monoclinic InGa2AlO6 (C2/c), (001) surface, terminated by O over 2 O | r2SCAN meta-GGA | filled surface states above valence top 0.49 eV | empty surface states below conduction bottom 0.10 eV | tensile surface stress averaged over directions 1.6 N/m
monoclinic SrBON (P21/c), (001) surface, terminated by O over O and Sr2B2N | r2SCAN meta-GGA | filled surface states above valence top 0.49 eV | empty surface states below conduction bottom 0.35 eV | tensile surface stress averaged over directions -0.7 N/m
NaUO3 (Pnma), (100) surface, ending in 2 O over NaO | r²SCAN+U | filled surface states above valence top 0.38 eV | tensile surface stress averaged over directions -0.2 N/m
rhombohedral LiTaF6 (R-3), (11-26) surface, terminated by a half-occupied layer of F over F, a half-occupied layer of F and LiTa | r2SCAN meta-GGA | filled surface states above valence top 0.48 eV | tensile surface stress averaged over directions 0.1 N/m
orthorhombic SrYAgSe3 (Cmcm), (010) surface, terminated by Sr over 2 Se | r²SCAN+rVV10 | filled surface states above valence top 0.25 eV | empty surface states below conduction bottom 0.11 eV | tensile surface stress averaged over directions -0.6 N/m
orthorhombic Rh2O3 (Pbcn), (100) surface, terminated by O over Rh | r2SCAN meta-GGA | filled surface states above valence top 0.17 eV | tensile surface stress averaged over directions -0.4 N/m
triclinic FeVMoO7 (P-1), (010) surface, terminated by O over FeO4 | r²SCAN+U | filled surface states above valence top 0.18 eV | tensile surface stress averaged over directions 1.1 N/m
monoclinic Na(H3PO4)(H2PO4) (P21/c), (10-2) surface, terminated by H over H and O | r2SCAN meta-GGA | filled surface states above valence top 0.31 eV | tensile surface stress averaged over directions 0.3 N/m
orthorhombic Rb2S5 (P212121), (011) surface, terminated by Rb (out of Rb2S2) over a half-occupied layer of S, RbS2 (out of Rb2S2) and S | r²SCAN+rVV10 | filled surface states above valence top 0.46 eV | empty surface states below conduction bottom 0.34 eV | tensile surface stress averaged over directions 0.0 N/m
cubic K2MnF6, (110) surface, terminated by 2 F over K2MnF2 | r²SCAN+U | filled surface states above valence top 0.35 eV | tensile surface stress averaged over directions 0.0 N/m
Y(SO4)(OH) (P21/c), (011) surface, ending in O (out of SO) over O (out of YO), half a plane of H, Y (out of YO), 2 O, S (out of SO) and 2 O | r2SCAN meta-GGA | filled surface states above valence top 0.48 eV | empty surface states below conduction bottom 0.21 eV | tensile surface stress averaged over directions 0.8 N/m
SrC2-II (C2/c), (10-1) surface, terminated by C over Sr | r2SCAN meta-GGA | filled surface states above valence top 0.27 eV | tensile surface stress averaged over directions 0.8 N/m
orthorhombic CsCoCl3·2H2O (Pcca), (100) surface, terminated by a half-occupied layer of CsCl over H | r²SCAN+U | filled surface states above valence top 0.18 eV | tensile surface stress averaged over directions 0.3 N/m
orthorhombic Ca4(CN2)N2 (Pnma), (101) surface, terminated by Ca over N, N (out of CN), Ca, C (out of CN) and N | r2SCAN meta-GGA | filled surface states above valence top 0.24 eV | empty surface states below conduction bottom 0.80 eV | tensile surface stress averaged over directions 0.4 N/m
orthorhombic RbF·H2O (Pnma), (101) surface, terminated by F over RbH2 | r2SCAN meta-GGA | filled surface states above valence top 0.41 eV | tensile surface stress averaged over directions 0.2 N/m
elpasolite Cs2NaBiF6 (Fm-3m), (110) surface, terminated by a half-occupied layer of F over Cs2NaBiF2 | r2SCAN meta-GGA | filled surface states above valence top 0.39 eV | empty surface states below conduction bottom 0.16 eV | tensile surface stress averaged over directions -0.1 N/m
triclinic SrCaCo(PO4)2 (P-1), (01-1) surface, terminated by 2 O over O | r²SCAN+U | filled surface states above valence top 0.11 eV | tensile surface stress averaged over directions 1.0 N/m
orthorhombic Na2UO4 (Pbam), (100) surface, terminated by O over O and Na | r2SCAN meta-GGA | filled surface states above valence top 0.23 eV | tensile surface stress averaged over directions -0.2 N/m
triclinic CuAuF4 (P-1), (100) surface, terminated by a half-occupied layer of Cu over F | r2SCAN meta-GGA | filled surface states above valence top 0.38 eV | tensile surface stress averaged over directions -0.3 N/m
cubic LiSbF4 (P213), (210) surface, terminated by F (out of SbF2) over Sb, F, SbF (out of SbF2) and Li | r2SCAN meta-GGA | filled surface states above valence top 0.51 eV | empty surface states below conduction bottom 0.36 eV | tensile surface stress averaged over directions 0.4 N/m
Ti2VO6 (P42/mnm), (101) surface, ending in half a plane of V over O | r²SCAN+U | filled surface states above valence top 0.54 eV | tensile surface stress averaged over directions -1.0 N/m
rhombohedral KAsF6 (R-3m), (10-10) surface, terminated by F (out of 3 F) over 2 F (out of 3 F) and KAs | r2SCAN meta-GGA | filled surface states above valence top 0.14 eV | tensile surface stress averaged over directions 0.2 N/m
tetragonal Sr5TeSe4 (I4/m), (110) surface, terminated by a half-occupied layer of SrTe over SrSe | r²SCAN+rVV10 | filled surface states above valence top 0.23 eV | tensile surface stress averaged over directions 0.6 N/m
SmMg2H7 (P41212), (001) surface, ending in H over half a plane of H, Mg and SmH3 | r2SCAN meta-GGA (remark: 4f levels left out) | filled surface states above valence top 0.16 eV | empty surface states below conduction bottom 0.13 eV | tensile surface stress averaged over directions 0.6 N/m
orthorhombic SrMgF4 (Cmc21), (100) surface, terminated by SrMgF4 over SrMgF4 | r2SCAN meta-GGA | filled surface states above valence top 0.37 eV | tensile surface stress averaged over directions 0.6 N/m
Ba2LaAlSe5 (Cmc21), (010) surface, ending in LaSe over Se | r²SCAN+rVV10 | filled surface states above valence top 0.45 eV | tensile surface stress averaged over directions 0.3 N/m
rhombohedral HgCd2O3 (R-3m), (10-14) surface, terminated by O over Cd | r2SCAN meta-GGA | filled surface states above valence top 0.16 eV | tensile surface stress averaged over directions 1.1 N/m
orthorhombic Sr2ScGaTe5 (Cmc21), (010) surface, terminated by ScTe over Te | r²SCAN+rVV10 | filled surface states above valence top 0.28 eV | tensile surface stress averaged over directions 0.6 N/m
orthorhombic CrVO4, (001) surface, terminated by a half-occupied layer of Cr over O | r²SCAN+U | filled surface states above valence top 0.20 eV | empty surface states below conduction bottom 0.33 eV | tensile surface stress averaged over directions 0.1 N/m
Y2(CN2)3 (R-3c), (11-20) surface, ending in CN2 (out of CN4) over 2 N (out of CN4) and 2 C | r2SCAN meta-GGA | filled surface states above valence top 1.30 eV | tensile surface stress averaged over directions -0.1 N/m
hexagonal La3ZnAlS7 (P63), (10-10) surface, terminated by a half-occupied layer of Zn over S | r2SCAN meta-GGA | filled surface states above valence top 0.19 eV | tensile surface stress averaged over directions 0.2 N/m
beta-Zn2P2O7 (C2/m), (11-1) surface, ending in half a plane of O over half a plane of O and P | r2SCAN meta-GGA | filled surface states above valence top 0.83 eV | empty surface states below conduction bottom 0.25 eV | tensile surface stress averaged over directions 2.2 N/m